- NaO6Ti2V (space group C2/m), element: Na: r2SCAN+U mean voltage of taking out all its Na 2.29 V
- NaMn7O12 (space group Im-3): r2SCAN mean voltage of taking out all its Na 3.28 V